Relaxed structures from a DFT study of interstitial H near the interface of HfO2 on In-terminated InP(001)

They can include metastable forms and reference structures, such as a clean host or a free molecule. Learned potentials proposed many of the starting structures, and made any amorphous part.

A periodic cell (H3Hf40In48O91P40, charge -1), relaxed in r2SCAN:
222
Lattice="11.8136 0 0 0 11.8136 0 -0.8021 0.7051 27.9106" pbc="T T T"
H 9.404 10.515 0.028
O 1.318 1.617 0.209
In 9.145 5.6 0.177
In 11.748 8.787 0.229
In 5.282 9.318 0.278
In 8.736 0.188 0.652
In 11.486 3.08 0.767
In 2.675 0.106 1.161
P 7.151 4.509 1.482
P 1.285 4.85 1.616
P 10.027 7.511 1.626
P 4.013 7.561 1.604
P 4.28 1.909 1.822
P 6.914 10.572 1.808
P 0.975 10.332 1.976
P 10.041 1.642 2.214
In 5.675 6.112 2.967
In 8.476 9.028 3.133
In 2.708 3.443 3.16
In 11.531 6.092 3.201
In 8.417 3.186 3.312
In 2.605 8.914 3.287
In 5.56 0.231 3.351
In -0.044 0.288 3.7
P 7.029 7.542 4.629
P 9.962 4.681 4.712
P 4.254 4.793 4.655
P 4.039 10.507 4.734
P 9.956 10.456 4.654
P 7.027 1.681 4.826
P 1.115 7.526 4.792
P 1.661 2.197 5.166
H 2.453 3.084 6.015
In 5.542 3.209 6.21
In 11.411 3.232 6.249
In 2.67 6.102 6.206
In 8.486 6.132 6.195
In 5.575 9.021 6.152
In 11.407 9.048 6.18
In 8.548 11.924 6.169
In 2.664 0.164 6.299
P 10.004 1.619 7.666
P 4.141 1.717 7.744
P 7.035 4.646 7.714
P 1.132 4.702 7.712
P 4.103 7.596 7.708
P 9.979 7.572 7.693
P 1.09 10.521 7.683
P 7.064 10.477 7.665
In 8.532 3.12 9.123
In 2.596 3.196 9.146
In 5.632 12.01 9.1
In 5.554 6.114 9.208
In 11.482 6.155 9.183
In 8.537 9.033 9.184
In 2.585 9.062 9.163
In 11.474 11.994 9.211
P 7.088 1.619 10.621
P 1.139 1.728 10.641
P 10.012 4.609 10.585
P 4.118 10.57 10.556
P 4.002 4.682 10.691
P 1.112 7.618 10.696
P 7.072 7.56 10.676
P 10.058 10.434 10.71
In 5.516 3.098 11.974
In 5.567 9.103 12.038
In 2.666 12.055 12.018
In -0.274 3.271 12.121
In 8.559 6.024 12.114
In 8.539 11.911 12.091
In 2.502 6.151 12.242
In -0.355 8.944 12.334
P 10.002 1.7 13.439
P 6.976 4.527 13.45
P 1.31 10.561 13.526
P 4.143 1.654 13.601
P 4.092 7.726 13.565
P 7.019 10.502 13.599
P 9.974 7.341 13.745
P 0.934 4.784 13.786
In 2.811 3.44 14.75
In 11.364 11.893 14.712
In 8.308 2.908 14.845
In 5.611 6.141 14.8
In 8.398 8.896 15.002
In 2.957 9.4 15.106
In 5.751 12.125 15.095
O 10.179 10.21 15.175
O 3.982 5.07 15.596
In 11.017 6.008 15.778
O 7.232 1.493 15.934
O 9.495 4.319 15.879
O 7.093 7.176 15.885
O 4.47 10.625 16.042
H 2.123 8.948 16.54
O -0.388 7.947 16.72
O 2.509 3.081 16.806
O -0.176 11.826 16.771
O 0.964 5.654 17.132
Hf 10.716 9.867 17.051
O 8.625 9.046 17.158
Hf 3.141 5.115 17.438
O 5.068 1.16 17.589
O 7.004 3.625 17.69
Hf 8.935 4.089 17.781
O 3.01 7.12 17.841
O 6.825 11.242 17.784
O 9.114 2.047 17.912
O 10.262 5.764 17.905
Hf 7.199 7.4 17.869
O -0.047 2.827 17.953
Hf 4.845 10.864 17.974
Hf 7.112 1.522 18.149
Hf 3.4 2.018 18.239
Hf 0.988 7.556 18.217
O 4.406 3.852 18.344
O 5.475 6.308 18.349
O 5.834 8.807 18.271
O 0.586 9.548 18.348
O 9.757 11.134 18.321
Hf 10.933 1.083 18.39
O 2.936 11.786 18.423
Hf 0.079 4.557 18.796
O 7.852 5.604 18.935
Hf 8.111 10.179 19.029
O 2.054 4.845 19.208
Hf 5.993 4.564 19.442
Hf 4.258 7.664 19.42
O 8.511 7.979 19.399
O 3.987 9.772 19.536
O 9.935 4.157 19.596
O 0.463 11.902 19.619
Hf 1.874 10.437 19.678
O 6.302 2.583 19.837
O -0.201 6.846 19.863
O 2.151 8.179 19.94
O 7.73 12.268 19.896
Hf 9.528 6.33 20.01
O 3.095 2.472 20.154
O 10.4 1.486 20.508
O 4.166 5.62 20.493
O 6.802 9.812 20.623
O 9.5 10.125 20.608
O 5.007 12.1 20.649
O 0.319 4.054 20.779
Hf 2.324 4.289 21.168
O 0.548 9.887 21.335
Hf 10.96 11.464 21.257
Hf 6.768 1.4 21.406
O 4.858 7.998 21.38
Hf 4.978 10.216 21.438
Hf 10.246 3.283 21.465
O 6.502 4.986 21.474
O 2.839 11.08 21.494
O 9.311 5.22 21.723
Hf 1.003 7.782 21.707
Hf 3.386 1.25 21.763
O 8.245 2.735 22.034
Hf 8.21 9.894 22.125
O 1.977 2.662 22.308
Hf 5.02 6.123 22.327
O 1.834 5.97 22.351
O 5.017 2.084 22.525
O 8.209 7.972 22.499
O 6.712 11.4 22.6
O 0.437 12.25 22.616
O 9.675 11.206 22.838
O -0.472 7.699 22.909
O 2.305 8.747 22.969
O 3.926 4.512 23.051
O -0.6 3.359 23.221
Hf 7.874 4.609 23.159
Hf 1.632 10.673 23.267
O 4.627 10.18 23.422
O 2.734 0.738 23.751
O 6.528 6.05 23.843
Hf 0.76 2.054 23.914
O 4.035 6.781 24.115
O 6.575 3.261 24.33
O 9.098 5.944 24.307
O 8.032 9.841 24.268
O -0.054 10.002 24.295
Hf 4.624 2.99 24.413
Hf 2.229 5.648 24.403
Hf 8.045 7.739 24.485
O 8.986 3.439 24.565
Hf 6.247 10.892 24.619
O 10.845 0.894 24.746
O 2.199 3.566 24.676
O 0.185 5.875 24.783
O 5.99 8.449 24.766
Hf 3.739 8.786 24.786
Hf 9.881 10.789 24.815
O 5.219 0.897 24.927
Hf -0.118 8.014 24.885
O 2.461 10.352 25.124
Hf 10.427 4.666 25.206
O 7.964 12.051 25.227
O 1.965 7.585 25.254
O 9.797 8.562 25.366
Hf 7.85 2.153 25.615
Hf 5.499 6.533 25.708
O -0.061 3.212 25.829
Hf 3.399 12.077 25.781
O 1.433 1.201 25.913
O 4.969 4.599 25.933
O 4.841 10.424 26.109
O 3.721 2.372 26.382
O 7.354 6.858 26.378
Hf -0.615 1.18 26.646
O 4.169 7.738 26.63
Hf 1.85 3.249 26.675
O 2.235 5.21 26.664
O 10.647 11.058 26.754
O 9.434 2.055 26.957
O 0.188 8.13 27.022
O 9.8 5.045 27.133
O 6.741 2.265 27.289
In 2.005 7.147 27.495
O 3.132 11.612 27.75
In 5.122 3.468 27.807

A periodic cell (H3Hf40In48O91P40, net moment 1 μB), relaxed in r2SCAN:
222
Lattice="11.8136 0 0 0 11.8136 0 -0.8021 0.7051 27.9106" pbc="T T T"
O 1.333 1.608 0.227
In 9.155 5.597 0.162
In 11.677 8.819 0.236
In 5.273 9.269 0.239
H 9.547 10.474 0.181
In 8.744 0.162 0.604
In 11.515 3.103 0.722
In 2.725 0.125 1.145
P 7.171 4.5 1.486
P 1.305 4.83 1.644
P 10.041 7.49 1.646
P 4.003 7.558 1.625
P 4.306 1.917 1.846
P 6.921 10.548 1.763
P 1.038 10.349 1.992
P 10.002 1.69 2.147
In 5.661 6.079 2.947
In 8.466 9.008 3.102
In 2.611 3.32 3.21
In 11.554 6.074 3.214
In 5.593 0.215 3.329
In 2.641 8.903 3.348
In 8.408 3.205 3.359
In 11.489 0.133 3.468
P 4.208 4.714 4.615
P 7.037 7.51 4.606
P 1.238 1.706 4.721
P 10 4.66 4.721
P 9.935 10.405 4.728
P 4.08 10.51 4.74
P 7.025 1.672 4.838
P 1.147 7.491 4.817
In 5.6 9.007 6.148
In 2.622 0.18 6.233
In 11.468 3.125 6.167
In 5.524 3.204 6.246
In 8.512 6.11 6.188
In 11.466 9.01 6.227
In 8.541 11.951 6.217
In 2.705 6.053 6.26
H 4.011 4.595 7.134
P 10.036 1.611 7.675
P 4.087 1.664 7.696
P 1.105 4.611 7.659
P 7.063 4.632 7.708
P 4.12 7.611 7.71
P 9.982 7.556 7.691
P 1.114 10.525 7.69
P 7.077 10.454 7.666
In 8.547 3.103 9.126
In 2.596 3.171 9.134
In 5.6 11.972 9.077
In 5.557 6.092 9.193
In 11.471 6.095 9.154
In 8.544 9.012 9.2
In 2.589 9.053 9.173
In 11.48 11.971 9.229
P 7.066 1.598 10.583
P 1.144 1.712 10.643
P 10.013 4.586 10.593
P 4.114 10.554 10.567
P 4.003 4.662 10.669
P 7.072 7.537 10.673
P 1.107 7.573 10.659
P 10.06 10.417 10.713
In 5.516 3.084 11.964
In 5.573 9.084 12.04
In 2.665 12.045 12.029
In -0.267 3.253 12.13
In 8.559 6.01 12.118
In 8.526 11.903 12.076
In 2.504 6.129 12.229
In -0.347 8.911 12.32
P 9.992 1.687 13.43
P 6.974 4.511 13.445
P 1.306 10.537 13.516
P 4.145 1.648 13.598
P 4.088 7.709 13.555
P 7.019 10.492 13.593
P 9.974 7.329 13.744
P 0.938 4.776 13.783
In 11.357 11.876 14.699
In 8.312 2.903 14.849
In 2.816 3.437 14.752
In 5.613 6.131 14.797
In 8.397 8.889 15.001
In 2.958 9.387 15.101
In 5.755 12.119 15.088
O 10.175 10.198 15.173
O 3.981 5.071 15.6
In 11.012 6.009 15.786
O 7.227 1.492 15.936
O 9.492 4.321 15.885
O 7.087 7.172 15.885
O 4.467 10.625 16.032
H 2.124 8.949 16.538
O -0.397 7.947 16.728
O 2.503 3.085 16.807
O -0.189 11.831 16.762
O 0.954 5.656 17.135
Hf 10.71 9.868 17.052
O 8.616 9.048 17.158
Hf 3.131 5.12 17.437
O 5.061 1.164 17.593
O 6.996 3.631 17.692
Hf 8.928 4.095 17.787
O 2.999 7.125 17.848
O 6.817 11.246 17.787
O 9.108 2.053 17.912
O 10.257 5.768 17.918
Hf 7.19 7.406 17.87
O -0.05 2.832 17.959
Hf 4.836 10.866 17.965
Hf 7.104 1.527 18.148
Hf 3.393 2.024 18.241
Hf 0.979 7.56 18.226
O 5.823 8.812 18.271
O 0.583 9.553 18.347
O 9.75 11.138 18.319
Hf 10.926 1.087 18.383
O 4.396 3.861 18.351
O 5.466 6.315 18.357
O 2.93 11.792 18.424
Hf 0.071 4.56 18.802
O 7.844 5.611 18.938
Hf 8.106 10.186 19.027
O 2.044 4.86 19.213
Hf 5.986 4.57 19.444
Hf 4.249 7.672 19.422
O 8.502 7.988 19.402
O 3.983 9.782 19.538
O 9.926 4.16 19.607
O 0.452 11.908 19.617
Hf 1.868 10.446 19.677
O 6.298 2.592 19.841
O -0.211 6.861 19.878
O 2.143 8.189 19.949
O 7.726 12.277 19.897
Hf 9.519 6.339 20.012
O 3.083 2.482 20.157
O 10.398 1.502 20.514
O 4.155 5.625 20.507
O 6.799 9.823 20.628
O 9.501 10.138 20.61
O 5.005 12.115 20.662
O 0.314 4.063 20.789
Hf 2.32 4.306 21.168
O 0.544 9.9 21.346
Hf 10.956 11.481 21.256
Hf 6.77 1.41 21.405
O 4.852 8.007 21.383
Hf 4.973 10.226 21.433
Hf 10.245 3.298 21.474
O 6.497 5.001 21.482
O 2.833 11.095 21.494
O 9.308 5.23 21.731
Hf 0.989 7.797 21.714
Hf 3.387 1.264 21.763
O 8.242 2.749 22.043
Hf 8.211 9.904 22.123
O 1.981 2.683 22.32
Hf 5.017 6.14 22.331
O 1.828 5.985 22.361
O 5.014 2.107 22.529
O 8.213 7.982 22.502
O 6.721 11.416 22.608
O 0.437 12.272 22.617
O 9.673 11.225 22.841
O -0.472 7.719 22.937
O 2.3 8.758 22.98
O 3.923 4.534 23.074
Hf 7.865 4.622 23.158
O -0.6 3.4 23.253
Hf 1.63 10.69 23.262
O 4.622 10.197 23.418
O 2.738 0.756 23.754
Hf 0.766 2.069 23.913
O 6.525 6.07 23.854
O 4.034 6.804 24.129
O 6.567 3.279 24.34
O 9.094 5.955 24.311
O 8.044 9.853 24.267
O -0.056 10.023 24.298
Hf 4.62 3.005 24.408
Hf 2.229 5.67 24.404
Hf 8.05 7.754 24.485
O 8.976 3.443 24.571
Hf 6.253 10.895 24.613
O 10.84 0.918 24.746
O 2.188 3.59 24.689
O 0.19 5.902 24.799
O 5.997 8.477 24.767
Hf 3.736 8.811 24.779
Hf 9.885 10.805 24.811
O 5.227 0.911 24.931
Hf -0.112 8.042 24.905
O 2.457 10.371 25.122
Hf 10.437 4.672 25.168
O 1.966 7.607 25.28
O 7.963 12.043 25.271
O 9.8 8.578 25.393
Hf 7.838 2.159 25.609
Hf 5.498 6.556 25.711
Hf 3.405 12.091 25.773
O 1.435 1.224 25.908
O -0.071 3.237 25.874
O 4.974 4.624 25.953
O 4.837 10.44 26.096
O 3.722 2.385 26.393
O 7.35 6.883 26.386
Hf -0.607 1.197 26.64
O 4.182 7.786 26.649
Hf 1.854 3.273 26.681
O 2.24 5.231 26.684
O 10.678 11.072 26.755
O 9.421 2.034 26.967
O 9.801 5.049 27.118
O 0.203 8.199 27.065
O 6.746 2.263 27.299
In 2.007 7.173 27.498
O 3.129 11.589 27.741
In 5.126 3.477 27.804

A periodic cell (H3Hf40In48O91P40, charge +1), relaxed in r2SCAN:
222
Lattice="11.8136 0 0 0 11.8136 0 -0.8021 0.7051 27.9106" pbc="T T T"
In 9.153 5.575 0.146
O 1.343 1.597 0.229
In 11.656 8.805 0.212
In 5.271 9.218 0.198
H 9.735 10.498 0.438
In 8.809 0.186 0.608
In 11.539 3.099 0.688
In 2.738 0.111 1.107
P 7.16 4.502 1.491
P 1.314 4.835 1.629
P 4.006 7.535 1.628
P 10.041 7.463 1.639
P 6.947 10.53 1.687
P 4.351 1.887 1.799
P 1.056 10.324 1.95
P 10.033 1.737 2.171
In 5.648 6.064 2.973
In 2.738 3.378 3.115
In 8.468 9.003 3.059
In 11.577 6.083 3.197
In 5.62 0.171 3.276
In 8.383 3.203 3.35
In 2.655 8.903 3.324
In 11.464 11.882 3.392
P 1.48 1.513 4.484
P 7.026 7.535 4.592
P 4.207 4.716 4.678
P 9.943 4.722 4.709
P 9.922 10.399 4.716
P 4.114 10.485 4.727
P 7.016 1.651 4.809
P 1.122 7.531 4.796
H 0.677 2.386 5.272
In 5.545 3.178 6.216
In 2.676 6.105 6.19
In 8.451 6.167 6.206
In 5.6 8.991 6.162
In 11.447 9.024 6.231
In 8.514 11.939 6.189
In 2.7 11.936 6.27
In 11.1 3.469 6.54
P 9.97 1.579 7.733
P 4.087 1.703 7.696
P 7.029 4.632 7.706
P 1.166 4.66 7.693
P 4.105 7.577 7.703
P 9.978 7.564 7.701
P 1.111 10.531 7.69
P 7.068 10.46 7.671
In 5.591 11.986 9.082
In 2.591 3.15 9.185
In 8.475 3.114 9.187
In 5.549 6.096 9.217
In 11.48 6.141 9.2
In 2.59 9.044 9.172
In 8.537 9.023 9.213
In 11.497 11.965 9.265
P 7.033 1.591 10.621
P 10.007 4.596 10.587
P 4.108 10.556 10.558
P 1.132 1.713 10.671
P 3.992 4.667 10.684
P 7.064 7.545 10.675
P 1.112 7.602 10.688
P 10.052 10.422 10.725
In 5.494 3.091 11.999
In 5.566 9.093 12.048
In 2.668 12.036 12.043
In -0.285 3.268 12.147
In 8.552 6.019 12.126
In 8.521 11.903 12.101
In 2.498 6.137 12.253
In 11.454 8.926 12.353
P 9.983 1.697 13.436
P 6.969 4.522 13.45
P 1.3 10.545 13.528
P 4.13 1.645 13.614
P 4.086 7.715 13.561
P 7.007 10.498 13.603
P 0.927 4.784 13.789
P 9.966 7.332 13.75
In 11.352 11.889 14.707
In 2.798 3.437 14.759
In 5.605 6.136 14.811
In 8.305 2.916 14.859
In 8.39 8.895 15.008
In 2.953 9.387 15.111
In 5.746 12.125 15.111
O 10.175 10.202 15.166
O 3.968 5.071 15.594
In 11.001 6.014 15.799
O 7.231 1.494 15.932
O 9.487 4.331 15.888
O 7.085 7.177 15.885
O 4.462 10.619 16.035
H 2.107 8.943 16.537
O -0.401 7.949 16.725
O 2.494 3.085 16.81
O -0.185 11.835 16.762
Hf 10.712 9.873 17.049
O 0.948 5.657 17.136
O 8.617 9.05 17.157
Hf 3.128 5.121 17.439
O 5.059 1.162 17.574
O 6.995 3.633 17.688
Hf 8.926 4.097 17.793
O 2.996 7.126 17.843
O 6.815 11.247 17.78
O 9.105 2.055 17.911
O 10.251 5.773 17.925
Hf 7.187 7.404 17.873
O -0.063 2.841 17.954
Hf 4.835 10.863 17.967
Hf 7.104 1.528 18.145
Hf 3.394 2.022 18.235
Hf 0.975 7.56 18.225
O 4.395 3.859 18.344
O 5.82 8.81 18.269
O 0.581 9.554 18.344
O 9.749 11.143 18.311
Hf 10.924 1.092 18.383
O 5.462 6.312 18.351
O 2.932 11.79 18.423
Hf 0.066 4.564 18.806
O 7.84 5.609 18.946
Hf 8.107 10.188 19.019
O 2.041 4.862 19.213
Hf 5.982 4.567 19.443
Hf 4.246 7.669 19.418
O 8.498 7.989 19.4
O 3.98 9.778 19.536
O 9.923 4.163 19.613
O 0.452 11.909 19.614
Hf 1.866 10.446 19.673
O 6.297 2.589 19.835
O -0.214 6.861 19.882
O 2.141 8.187 19.945
O 7.728 12.275 19.89
Hf 9.512 6.342 20.021
O 3.084 2.482 20.152
O 10.397 1.503 20.512
O 4.157 5.619 20.504
O 6.8 9.822 20.621
O 9.506 10.135 20.6
O 5.006 12.111 20.652
O 0.313 4.059 20.792
Hf 2.321 4.303 21.164
Hf 10.955 11.481 21.25
O 0.543 9.899 21.344
Hf 6.773 1.403 21.398
O 4.855 8.003 21.379
Hf 4.974 10.222 21.423
Hf 10.246 3.297 21.474
O 6.495 4.992 21.485
O 2.832 11.094 21.489
O 9.305 5.223 21.738
Hf 0.983 7.793 21.706
Hf 3.388 1.26 21.752
O 8.243 2.741 22.045
Hf 8.215 9.895 22.109
O 1.98 2.678 22.316
Hf 5.018 6.137 22.326
O 1.829 5.984 22.357
O 5.015 2.102 22.521
O 8.223 7.97 22.488
O 6.727 11.412 22.604
O 0.437 12.271 22.614
O 9.668 11.228 22.832
O -0.476 7.71 22.931
O 2.299 8.753 22.975
O 3.919 4.532 23.073
Hf 7.86 4.61 23.157
O -0.602 3.406 23.265
Hf 1.629 10.685 23.253
O 4.621 10.196 23.407
O 2.746 0.757 23.75
Hf 0.768 2.062 23.906
O 6.525 6.066 23.853
O 4.036 6.802 24.127
O 8.051 9.841 24.248
O 6.563 3.271 24.34
O 9.091 5.942 24.311
O -0.057 10.016 24.287
Hf 4.619 2.997 24.393
Hf 2.229 5.668 24.392
Hf 8.054 7.743 24.471
O 8.97 3.425 24.581
Hf 6.261 10.88 24.601
O 10.837 0.919 24.741
O 2.175 3.591 24.684
O 0.195 5.897 24.795
O 6.002 8.476 24.757
Hf 3.735 8.812 24.76
Hf 9.885 10.794 24.796
O 5.247 0.905 24.928
Hf -0.112 8.036 24.896
Hf 10.444 4.658 25.144
O 2.455 10.368 25.112
O 1.969 7.602 25.275
O 7.967 12.011 25.304
O 9.801 8.569 25.389
Hf 7.826 2.137 25.6
Hf 5.499 6.56 25.704
Hf 3.417 12.084 25.757
O 1.436 1.217 25.903
O -0.08 3.233 25.897
O 4.977 4.628 25.952
O 4.837 10.432 26.073
O 3.726 2.378 26.372
O 7.348 6.885 26.384
Hf -0.602 1.179 26.631
Hf 1.858 3.269 26.67
O 2.245 5.223 26.694
O 4.186 7.804 26.651
O 10.674 11.058 26.736
O 9.414 1.997 26.983
O 9.801 5.036 27.11
O 0.2 8.188 27.059
O 6.767 2.267 27.305
In 2.01 7.174 27.481
O 3.143 11.563 27.725
In 5.139 3.472 27.778

A periodic cell (H3Hf40In48O91P40, net moment 1 μB), relaxed in r2SCAN:
222
Lattice="11.8136 0 0 0 11.8136 0 -0.8021 0.7051 27.9106" pbc="T T T"
O 1.341 1.608 0.231
In 9.153 5.582 0.164
In 11.662 8.782 0.201
In 5.281 9.28 0.247
H 9.751 10.531 0.458
In 8.828 0.219 0.632
In 11.564 3.123 0.73
In 2.736 0.14 1.164
P 7.167 4.515 1.495
P 4.024 7.549 1.618
P 10.035 7.481 1.637
P 1.324 4.87 1.653
P 6.967 10.571 1.712
P 4.38 1.924 1.765
P 1.065 10.287 1.902
P 10.054 1.759 2.2
In 5.662 6.082 2.984
In 2.764 3.393 3.113
In 8.475 9.023 3.083
In 11.548 6.096 3.224
In 5.623 0.213 3.29
In 2.663 8.909 3.323
In 8.408 3.253 3.374
In 11.502 11.856 3.36
P 1.619 1.401 4.319
P 7.033 7.551 4.603
P 4.208 4.742 4.688
P 9.933 4.763 4.741
P 9.934 10.431 4.723
P 4.138 10.485 4.715
P 7.033 1.679 4.817
P 1.129 7.545 4.8
H 0.673 2.27 5.133
In 8.536 0.162 6.221
In 5.55 3.199 6.222
In 2.66 6.108 6.223
In 8.46 6.181 6.22
In 5.606 9.001 6.16
In 11.455 9.044 6.234
In 2.712 11.947 6.23
In 11.28 3.304 6.335
P 4.072 1.723 7.688
P 1.13 4.683 7.698
P 7.02 4.659 7.719
P 4.101 7.602 7.707
P 9.976 7.594 7.711
P 7.062 10.481 7.671
P 1.112 10.569 7.683
P 9.961 1.633 7.752
In 5.583 12.013 9.075
In 8.477 3.135 9.181
In 2.57 3.191 9.163
In 5.535 6.117 9.222
In 11.478 6.151 9.188
In 2.578 9.07 9.168
In 8.533 9.051 9.214
In 11.468 12 9.246
P 7.019 1.616 10.626
P 9.999 4.62 10.593
P 4.103 10.577 10.558
P 1.128 1.733 10.664
P 3.982 4.681 10.691
P 1.1 7.627 10.692
P 7.06 7.565 10.679
P 10.051 10.443 10.731
In 5.479 3.102 12.001
In 5.558 9.111 12.044
In 2.658 12.057 12.036
In -0.293 3.281 12.138
In 8.547 6.036 12.126
In 8.508 11.923 12.09
In 2.486 6.158 12.245
In 11.449 8.944 12.352
P 9.977 1.708 13.437
P 6.96 4.534 13.452
P 1.297 10.564 13.535
P 4.118 1.657 13.625
P 4.079 7.73 13.562
P 7.003 10.511 13.605
P 0.918 4.798 13.792
P 9.96 7.346 13.757
In 11.344 11.902 14.71
In 2.787 3.449 14.762
In 5.598 6.149 14.806
In 8.294 2.922 14.855
In 8.384 8.906 15.009
In 2.947 9.402 15.111
In 5.739 12.134 15.11
O 10.169 10.214 15.175
O 3.966 5.078 15.6
In 11.004 6.015 15.792
O 7.226 1.499 15.939
O 9.483 4.33 15.89
O 7.079 7.183 15.889
O 4.46 10.624 16.045
H 2.11 8.941 16.539
O -0.4 7.952 16.728
O 2.495 3.089 16.817
O -0.185 11.837 16.768
O 0.953 5.66 17.142
Hf 10.712 9.874 17.051
O 8.617 9.052 17.162
Hf 3.133 5.121 17.445
O 5.061 1.163 17.586
O 6.997 3.631 17.696
Hf 8.929 4.095 17.793
O 3 7.126 17.849
O 6.817 11.246 17.787
O 9.107 2.052 17.918
O 10.253 5.771 17.922
Hf 7.189 7.403 17.875
O -0.062 2.84 17.958
Hf 4.837 10.864 17.976
Hf 7.106 1.526 18.15
Hf 3.394 2.023 18.24
Hf 0.978 7.562 18.224
O 4.399 3.856 18.349
O 5.822 8.809 18.275
O 0.582 9.556 18.348
O 9.751 11.141 18.32
Hf 10.927 1.091 18.389
O 5.465 6.31 18.355
O 2.932 11.791 18.43
Hf 0.07 4.566 18.808
O 7.842 5.608 18.947
Hf 8.109 10.184 19.025
O 2.045 4.856 19.217
Hf 5.986 4.564 19.447
Hf 4.25 7.668 19.422
O 8.502 7.985 19.402
O 3.982 9.776 19.541
O 9.927 4.162 19.612
O 0.456 11.909 19.62
Hf 1.868 10.443 19.679
O 6.299 2.585 19.843
O -0.211 6.856 19.878
O 2.142 8.185 19.947
O 7.729 12.27 19.898
Hf 9.515 6.338 20.023
O 3.088 2.478 20.157
O 10.399 1.498 20.516
O 4.16 5.619 20.504
O 6.801 9.816 20.625
O 9.507 10.128 20.605
O 5.007 12.104 20.656
O 0.314 4.059 20.793
Hf 2.321 4.297 21.171
O 0.544 9.894 21.344
Hf 10.956 11.475 21.256
Hf 6.772 1.397 21.406
O 4.857 7.999 21.383
Hf 4.976 10.217 21.435
Hf 10.247 3.293 21.476
O 6.497 4.985 21.485
O 2.835 11.086 21.496
O 9.305 5.219 21.737
Hf 0.988 7.788 21.71
Hf 3.386 1.254 21.759
O 8.245 2.734 22.049
Hf 8.215 9.889 22.115
O 1.976 2.669 22.315
Hf 5.019 6.13 22.329
O 1.83 5.978 22.359
O 5.015 2.091 22.525
O 8.223 7.964 22.49
O 6.72 11.401 22.609
O 0.438 12.261 22.62
O 9.666 11.227 22.834
O -0.478 7.702 22.925
O 2.296 8.748 22.979
O 3.92 4.522 23.067
Hf 7.866 4.604 23.164
O -0.605 3.389 23.258
Hf 1.631 10.679 23.263
O 4.62 10.181 23.419
O 2.747 0.75 23.754
O 6.53 6.059 23.85
Hf 0.763 2.058 23.915
O 4.039 6.795 24.122
O 6.567 3.258 24.336
O 9.097 5.935 24.312
O 8.052 9.832 24.251
O -0.058 10.006 24.287
Hf 4.619 2.988 24.398
Hf 2.231 5.659 24.399
Hf 8.057 7.735 24.476
O 8.974 3.425 24.589
Hf 6.257 10.866 24.614
O 10.839 0.909 24.749
O 2.177 3.583 24.681
O 0.192 5.885 24.792
O 6.006 8.469 24.769
Hf 3.732 8.799 24.781
Hf 9.885 10.79 24.802
O 5.25 0.888 24.933
Hf -0.112 8.023 24.894
O 2.454 10.361 25.123
Hf 10.441 4.655 25.173
O 1.967 7.592 25.272
O 7.968 11.999 25.303
O 9.802 8.56 25.389
Hf 7.831 2.126 25.6
Hf 5.503 6.549 25.707
Hf 3.416 12.079 25.772
O 1.436 1.208 25.909
O -0.072 3.219 25.881
O 4.976 4.616 25.938
O 4.833 10.419 26.095
O 3.729 2.371 26.351
O 7.357 6.867 26.382
Hf -0.601 1.172 26.644
O 4.178 7.764 26.641
Hf 1.865 3.254 26.673
O 2.239 5.213 26.688
O 10.666 11.049 26.734
O 9.416 1.992 26.977
O 0.197 8.16 27.045
O 9.813 5.038 27.127
O 6.777 2.272 27.299
In 2.012 7.161 27.493
O 3.148 11.603 27.746
In 5.156 3.482 27.78
